Simulation summary

Q: What does DFT (r2SCAN) give for InAlP2 (P-4m2) with Zn on 6.25% of the In sites (6.8×10²⁰ cm⁻³) (ordered alloy, periodic array of neutral dopants, at the undoped r2SCAN lattice, no spin-orbit coupling) (remark: not checked against measurements)?
A: The doped-to-undoped band velocity ratio at the Fermi surface, corrected for supercell band folding is 0.99, the Bloch spectral weight of the unfolded band at the Fermi level EF is 95 %, the Zn band character at EF is 2.7 % and the fraction of the band on the replaced host atom prior to doping, at the Fermi surface is 1.1 %.

Q: What does TASK on r2SCAN geometries give for the F-43m GaAs host with yttrium incorporated at 3.12% of the gallium lattice positions (6.9×10²⁰ cm⁻³) (periodic array of neutral dopants, at the undoped r2SCAN lattice, no spin-orbit coupling) (remark: not checked against measurements)?
A: The ratio of doped to pristine conduction band velocity where EF would lie with one electron per dopant, corrected for the array's zone folding is 0.97, the fraction of spectral weight remaining in the unfolded conduction band at the one-electron-per-dopant filling level is 90 %, the Y character of the conduction band at the Fermi level corresponding to one electron per dopant is 1.1 % and the site-projected conduction-band weight (replaced atom, before doping, at the level reached with one electron per dopant) is 1.9 %.

Task: estimate the HSE06 on r2SCAN geometries result for V-doped 3C-SiC (F-43m) with 3.12% of the C sites substituted (1.5×10²¹ cm⁻³) (periodic array of neutral dopants, at the undoped r2SCAN lattice, site symmetry 3m, no spin-orbit coupling) (remark: not checked against measurements).
Answer: ratio of doped to pristine conduction band velocity where EF would lie with one electron per dopant, corrected for the array's zone folding 0.83, fraction of spectral weight remaining in the unfolded conduction band at the one-electron-per-dopant filling level 67 %, V character of the conduction band at the Fermi level corresponding to one electron per dopant 16 % and site-projected conduction-band weight (replaced atom, before doping, at the level reached with one electron per dopant) 0.9 %

Task: estimate the HSE06 on r2SCAN geometries result for Si-doped AlP (F-43m, 6.25% of Al sites substituted, 1.5×10²¹ cm⁻³) (periodic array of neutral dopants, at the undoped r2SCAN lattice, no spin-orbit coupling) (remark: not checked against measurements).
Answer: doped-to-undoped band velocity ratio at the Fermi surface, corrected for supercell band folding 0.96, Bloch spectral weight of the unfolded band at the Fermi level EF 94 %, Si band character at EF 8.6 % and fraction of the band on the replaced host atom prior to doping, at the Fermi surface 3.6 %

Q: What does LAK on r2SCAN geometries give for Pb-doped 3C-SiC (F-43m) with 6.25% of the Si sites substituted (3.0×10²¹ cm⁻³) (periodic array of neutral dopants, at the undoped r2SCAN lattice, no spin-orbit coupling) (remark: not checked against measurements)?
A: The ratio of doped to pristine conduction band velocity where EF would lie with one electron per dopant, corrected for the array's zone folding is 0.97, the fraction of spectral weight remaining in the unfolded conduction band at the one-electron-per-dopant filling level is 94 %, the Pb character of the conduction band at the Fermi level corresponding to one electron per dopant is 6.2 % and the site-projected conduction-band weight (replaced atom, before doping, at the level reached with one electron per dopant) is 4.8 %.

Q: What does DFT (r2SCAN) give for GaN (space group P63mc) with 1.39% Bi occupancy of the N sites (6.1×10²⁰ Bi atoms per cm³) (periodic array of neutral dopants, at the undoped r2SCAN lattice, no spin-orbit coupling) (remark: not checked against measurements)?
A: The ratio of doped to pristine conduction band velocity where EF would lie with one electron per dopant, corrected for the array's zone folding is 0.99, the fraction of spectral weight remaining in the unfolded conduction band at the one-electron-per-dopant filling level is 94 %, the Bi character of the conduction band at the Fermi level corresponding to one electron per dopant is 0.7 % and the site-projected conduction-band weight (replaced atom, before doping, at the level reached with one electron per dopant) is 0.9 %.

Task: estimate the LAK on r2SCAN geometries result for Te-doped GaP (F-43m, 6.25% of P sites substituted, 1.5×10²¹ cm⁻³) (periodic array of neutral dopants, at the undoped r2SCAN lattice, no spin-orbit coupling) (remark: not checked against measurements).
Answer: doped-to-undoped band velocity ratio at the Fermi surface, corrected for supercell band folding 1.01, Bloch spectral weight of the unfolded band at the Fermi level EF 95 %, Te band character at EF 3.6 % and fraction of the band on the replaced host atom prior to doping, at the Fermi surface 2.5 %

Q: What does DFT (r2SCAN) give for AlSb (F-43m) with Zn on 3.12% of the Al sites (5.4×10²⁰ cm⁻³) (periodic array of neutral dopants, at the undoped r2SCAN+rVV10 lattice, no spin-orbit coupling) (remark: not checked against measurements)?
A: The doped-to-undoped band velocity ratio at the Fermi surface, corrected for supercell band folding is 1, the Bloch spectral weight of the unfolded band at the Fermi level EF is 92 %, the Zn band character at EF is 2.0 % and the fraction of the band on the replaced host atom prior to doping, at the Fermi surface is 0.4 %.

Task: estimate the TASK on r2SCAN geometries result for AlP (F-43m) with Zn on 3.12% of the Al sites (7.6×10²⁰ cm⁻³) (periodic array of neutral dopants, at the undoped r2SCAN lattice, no spin-orbit coupling) (remark: not checked against measurements).
Answer: doped-to-undoped band velocity ratio at the Fermi surface, corrected for supercell band folding 0.97, Bloch spectral weight of the unfolded band at the Fermi level EF 79 %, Zn band character at EF 5.3 % and fraction of the band on the replaced host atom prior to doping, at the Fermi surface 0.5 %

Task: estimate the TASK on r2SCAN geometries result for α-Ga2O3 (R-3c) with F on 4.17% of the O sites (2.6×10²¹ cm⁻³) (periodic array of neutral dopants, at the undoped r2SCAN lattice, no spin-orbit coupling) (remark: not checked against measurements).
Answer: doped-to-undoped band velocity ratio at the Fermi surface, corrected for supercell band folding 1, Bloch spectral weight of the unfolded band at the Fermi level EF 98 %, F band character at EF 1.3 % and fraction of the band on the replaced host atom prior to doping, at the Fermi surface 2.0 %

Task: estimate the DFT (r2SCAN) result for cubic SrTiO3 (Pm-3m) with Cl on 2.08% of the O sites (1.0×10²¹ cm⁻³) (periodic array of neutral dopants, at the undoped r2SCAN lattice, no spin-orbit coupling) (remark: not checked against measurements; forms that distort the whole host were lower).
Answer: doped-to-undoped band velocity ratio at the Fermi surface, corrected for supercell band folding 0.99, Bloch spectral weight of the unfolded band at the Fermi level EF 95 %, Cl band character at EF 0.1 % and fraction of the band on the replaced host atom prior to doping, at the Fermi surface 0.0 %

Task: estimate the r2SCAN on r2SCAN+rVV10 geometries result for 2H-WS2 (P63/mmc) with Te on 1% of the S sites (3.7×10²⁰ cm⁻³) (bulk layered crystal, periodic array of neutral dopants, at the undoped r2SCAN+rVV10 lattice, no spin-orbit coupling) (remark: not checked against measurements).
Answer: ratio of doped to pristine conduction band velocity where EF would lie with one electron per dopant, corrected for the array's zone folding 1.02, fraction of spectral weight remaining in the unfolded conduction band at the one-electron-per-dopant filling level 98 %, Te character of the conduction band at the Fermi level corresponding to one electron per dopant 0.9 % and site-projected conduction-band weight (replaced atom, before doping, at the level reached with one electron per dopant) 0.3 %

Task: estimate the LAK on r2SCAN geometries result for arsenic-doped diamond (Fd-3m, 0.781% of C sites substituted, 1.4×10²¹ cm⁻³) (periodic array of neutral dopants, at the undoped r2SCAN lattice, no spin-orbit coupling) (remark: not checked against measurements).
Answer: doped-to-undoped band velocity ratio at the Fermi surface, corrected for supercell band folding 1, Bloch spectral weight of the unfolded band at the Fermi level EF 85 %, As band character at EF 8.1 % and fraction of the band on the replaced host atom prior to doping, at the Fermi surface 0.8 %

Q: What does LAK on r2SCAN geometries give for the F-43m InAs host with aluminum incorporated at 3.12% of the indium lattice positions (5.6×10²⁰ cm⁻³) (periodic array of neutral dopants, at the undoped r2SCAN+rVV10 lattice, no spin-orbit coupling) (remark: not checked against measurements)?
A: The ratio of doped to pristine conduction band velocity where EF would lie with one electron per dopant, corrected for the array's zone folding is 0.99, the fraction of spectral weight remaining in the unfolded conduction band at the one-electron-per-dopant filling level is 98 %, the Al character of the conduction band at the Fermi level corresponding to one electron per dopant is 1.0 % and the site-projected conduction-band weight (replaced atom, before doping, at the level reached with one electron per dopant) is 1.9 %.

Task: estimate the LAK on r2SCAN geometries result for the F-43m InSb host with yttrium incorporated at 3.12% of the indium lattice positions (4.5×10²⁰ cm⁻³) (periodic array of neutral dopants, at the undoped r2SCAN+rVV10 lattice, no spin-orbit coupling) (remark: not checked against measurements).
Answer: ratio of doped to pristine conduction band velocity where EF would lie with one electron per dopant, corrected for the array's zone folding 0.96, fraction of spectral weight remaining in the unfolded conduction band at the one-electron-per-dopant filling level 92 %, Y character of the conduction band at the Fermi level corresponding to one electron per dopant 1.9 % and site-projected conduction-band weight (replaced atom, before doping, at the level reached with one electron per dopant) 1.6 %

Q: What does HSE06 on r2SCAN geometries give for InGaZnO4 (R3m) with Sr on 11.1% of the Zn sites (1.4×10²¹ cm⁻³) (crystal with Ga and Zn in separate layers, periodic array of neutral dopants, at the undoped r2SCAN lattice, no spin-orbit coupling) (remark: not checked against measurements)?
A: The ratio of doped to pristine conduction band velocity where EF would lie with one electron per dopant, corrected for the array's zone folding is 1, the fraction of spectral weight remaining in the unfolded conduction band at the one-electron-per-dopant filling level is 95 %, the Sr character of the conduction band at the Fermi level corresponding to one electron per dopant is 0.4 % and the site-projected conduction-band weight (replaced atom, before doping, at the level reached with one electron per dopant) is 0.9 %.

Q: What does HSE06 on r2SCAN geometries give for α-Ga2O3 (R-3c) with Cl/(Cl+O) = 4.17% (2.6×10²¹ cm⁻³) (periodic array of neutral dopants, at the undoped r2SCAN lattice, no spin-orbit coupling) (remark: not checked against measurements)?
A: The doped-to-undoped band velocity ratio at the Fermi surface, corrected for supercell band folding is 1.01, the Bloch spectral weight of the unfolded band at the Fermi level EF is 96 %, the Cl band character at EF is 2.1 % and the fraction of the band on the replaced host atom prior to doping, at the Fermi surface is 2.0 %.

Q: What does HSE06 on r2SCAN geometries give for heavily Si-doped GaAlAs2 (P-4m2) with 6.25% substitution on the Al sublattice (6.8×10²⁰ cm⁻³) (ordered alloy, periodic array of neutral dopants, at the undoped r2SCAN lattice, no spin-orbit coupling) (remark: not checked against measurements)?
A: The doped-to-undoped band velocity ratio at the Fermi surface, corrected for supercell band folding is 0.99, the Bloch spectral weight of the unfolded band at the Fermi level EF is 95 %, the Si band character at EF is 3.8 % and the fraction of the band on the replaced host atom prior to doping, at the Fermi surface is 1.0 %.

Task: estimate the TASK on r2SCAN geometries result for Zn2SnO4 (P4122) with 6.25% of the Zn sites occupied by Ti (1.5×10²¹ cm⁻³) (periodic array of neutral dopants, site beside 6 O, at the undoped r2SCAN lattice, site symmetry 2, no spin-orbit coupling) (remark: not checked against measurements; the mass is rough, as the band is strongly mixed).
Answer: doped-to-undoped band velocity ratio at the Fermi surface, corrected for supercell band folding 0.87

Q: What does DFT (r2SCAN) give for MgZnO2 (Pmc21) with Ga on 12.5% of the Zn sites (2.6×10²¹ cm⁻³) (ordered alloy, periodic array of neutral dopants, at the undoped r2SCAN lattice, no spin-orbit coupling) (remark: not checked against measurements)?
A: The doped-to-undoped band velocity ratio at the Fermi surface, corrected for supercell band folding is 1, the Bloch spectral weight of the unfolded band at the Fermi level EF is 97 %, the Ga band character at EF is 7.2 % and the fraction of the band on the replaced host atom prior to doping, at the Fermi surface is 3.9 %.

Task: estimate the HSE06 on r2SCAN geometries result for Hg-doped InP (F-43m, 6.25% of In sites substituted, 1.2×10²¹ cm⁻³) (periodic array of neutral dopants, at the undoped r2SCAN+rVV10 lattice, no spin-orbit coupling) (remark: not checked against measurements).
Answer: doped-to-undoped band velocity ratio at the Fermi surface, corrected for supercell band folding 1.02, Bloch spectral weight of the unfolded band at the Fermi level EF 78 %, Hg band character at EF 6.8 % and fraction of the band on the replaced host atom prior to doping, at the Fermi surface 1.6 %

Task: estimate the HSE06 on r2SCAN+rVV10 geometries result for P3̅m1 HfS2 with Ta at 1.7×10²¹ cm⁻³ on 11.1% of Hf sites (bulk layered crystal, periodic array of neutral dopants, at the undoped r2SCAN+rVV10 lattice, no spin-orbit coupling) (remark: not checked against measurements; its carriers are neither clearly free nor bound).
Answer: ratio of doped to pristine conduction band velocity where EF would lie with one electron per dopant, corrected for the array's zone folding 1.03, fraction of spectral weight remaining in the unfolded conduction band at the one-electron-per-dopant filling level 75 %, Ta character of the conduction band at the Fermi level corresponding to one electron per dopant 34 % and site-projected conduction-band weight (replaced atom, before doping, at the level reached with one electron per dopant) 8.3 %

Task: estimate the LAK on r2SCAN geometries result for Zn2SnO4 (P4122) with 6.25% of the Zn sites occupied by Zr (1.5×10²¹ cm⁻³) (periodic array of neutral dopants, site beside 6 O, at the undoped r2SCAN lattice, site symmetry 2, no spin-orbit coupling) (remark: not checked against measurements; another form is close in energy, and other methods may prefer it).
Answer: doped-to-undoped band velocity ratio at the Fermi surface, corrected for supercell band folding 0.88, Bloch spectral weight of the unfolded band at the Fermi level EF 89 %, Zr band character at EF 5.6 % and fraction of the band on the replaced host atom prior to doping, at the Fermi surface 0.9 %

Q: What does TASK on r2SCAN geometries give for Zn2SnO4 (P4122) with Ge on 6.25% of the Zn sites (1.5×10²¹ cm⁻³) (periodic array of neutral dopants, site beside 4 O, at the undoped r2SCAN lattice, site symmetry 2, no spin-orbit coupling) (remark: not checked against measurements; another form is close in energy, and other methods may prefer it)?
A: The ratio of doped to pristine conduction band velocity where EF would lie with one electron per dopant, corrected for the array's zone folding is 0.90, the fraction of spectral weight remaining in the unfolded conduction band at the one-electron-per-dopant filling level is 80 %, the Ge character of the conduction band at the Fermi level corresponding to one electron per dopant is 3.2 % and the site-projected conduction-band weight (replaced atom, before doping, at the level reached with one electron per dopant) is 1.8 %.

Q: What does TASK on r2SCAN geometries give for SrTiO3 in the cubic Pm-3m structure with 3.7% of the Ti atoms replaced by Nb (6.2×10²⁰ cm⁻³) (periodic array of neutral dopants, at the undoped r2SCAN lattice, no spin-orbit coupling) (remark: not checked against measurements; forms that distort the whole host were lower)?
A: The doped-to-undoped band velocity ratio at the Fermi surface, corrected for supercell band folding is 1.03, the Bloch spectral weight of the unfolded band at the Fermi level EF is 94 %, the Nb band character at EF is 4.1 % and the fraction of the band on the replaced host atom prior to doping, at the Fermi surface is 3.6 %.

Q: What does DFT (r2SCAN) give for the F-43m CdTe host with bromine incorporated at 6.25% of the tellurium lattice positions (9.0×10²⁰ cm⁻³) (periodic array of neutral dopants, at the undoped r2SCAN+rVV10 lattice, no spin-orbit coupling) (remark: not checked against measurements)?
A: The doped-to-undoped band velocity ratio at the Fermi surface, corrected for supercell band folding is 0.98, the Bloch spectral weight of the unfolded band at the Fermi level EF is 77 %, the Br band character at EF is 3.7 % and the fraction of the band on the replaced host atom prior to doping, at the Fermi surface is 2.8 %.

Q: What does HSE06 on r2SCAN geometries give for the F-43m InSb host with magnesium incorporated at 3.12% of the indium lattice positions (4.5×10²⁰ cm⁻³) (periodic array of neutral dopants, at the undoped r2SCAN+rVV10 lattice, no spin-orbit coupling) (remark: not checked against measurements)?
A: The doped-to-undoped band velocity ratio at the Fermi surface, corrected for supercell band folding is 0.98, the Bloch spectral weight of the unfolded band at the Fermi level EF is 99 %, the Mg band character at EF is 0.2 % and the fraction of the band on the replaced host atom prior to doping, at the Fermi surface is 0.6 %.

Task: estimate the LAK on r2SCAN geometries result for S-doped GaSb (F-43m, 6.25% of Sb sites substituted, 1.1×10²¹ cm⁻³) (periodic array of neutral dopants, at the undoped r2SCAN+rVV10 lattice, no spin-orbit coupling) (remark: not checked against measurements; the band is ill-defined at some k-points; the mass is rough, as the band is strongly mixed).
Answer: doped-to-undoped band velocity ratio at the Fermi surface, corrected for supercell band folding 0.89

Q: What does LAK on r2SCAN geometries give for MgZnO2(Pmc21):Ta_Zn 6.25%, 1.3×10²¹ cm⁻³ (ordered alloy, periodic array of neutral dopants, at the undoped r2SCAN lattice, site symmetry m, no spin-orbit coupling) (remark: not checked against measurements; another form is close in energy, and other methods may prefer it; its carriers are neither clearly free nor bound)?
A: The ratio of doped to pristine conduction band velocity where EF would lie with one electron per dopant, corrected for the array's zone folding is 0.79, the fraction of spectral weight remaining in the unfolded conduction band at the one-electron-per-dopant filling level is 63 %, the Ta character of the conduction band at the Fermi level corresponding to one electron per dopant is 17 % and the site-projected conduction-band weight (replaced atom, before doping, at the level reached with one electron per dopant) is 2.0 %.

Task: estimate the r2SCAN on r2SCAN+rVV10 geometries result for Sb-doped 2H-WS2 (P63/mmc) with 1% of S sites substituted (3.7×10²⁰ cm⁻³) (bulk layered crystal, periodic array of neutral dopants, at the undoped r2SCAN+rVV10 lattice, no spin-orbit coupling) (remark: not checked against measurements).
Answer: doped-to-undoped band velocity ratio at the Fermi surface, corrected for supercell band folding 0.93, Bloch spectral weight of the unfolded band at the Fermi level EF 90 %, Sb band character at EF 3.3 % and fraction of the band on the replaced host atom prior to doping, at the Fermi surface 0.3 %

Q: What does DFT (r2SCAN) give for InGaZnO4 (R3m) with La on 6.25% of the Zn sites (7.7×10²⁰ cm⁻³) (crystal with Ga and Zn in separate layers, periodic array of neutral dopants, at the undoped r2SCAN lattice, no spin-orbit coupling) (remark: not checked against measurements)?
A: The doped-to-undoped band velocity ratio at the Fermi surface, corrected for supercell band folding is 0.99, the Bloch spectral weight of the unfolded band at the Fermi level EF is 97 %, the La band character at EF is 0.5 % and the fraction of the band on the replaced host atom prior to doping, at the Fermi surface is 0.5 %.

Q: What does LAK on r2SCAN geometries give for AlP (F-43m) with Mg on 3.12% of the Al sites (7.6×10²⁰ cm⁻³) (periodic array of neutral dopants, at the undoped r2SCAN lattice, no spin-orbit coupling) (remark: not checked against measurements)?
A: The doped-to-undoped band velocity ratio at the Fermi surface, corrected for supercell band folding is 0.92, the Bloch spectral weight of the unfolded band at the Fermi level EF is 77 %, the Mg band character at EF is 1.4 % and the fraction of the band on the replaced host atom prior to doping, at the Fermi surface is 0.5 %.